Computed values

crystal  symmetry  method  compression modulus [GPa]
SrZn₂Ag₃  P6/mmm, #191  MACE-MPA-0 (machine-learned potential)  51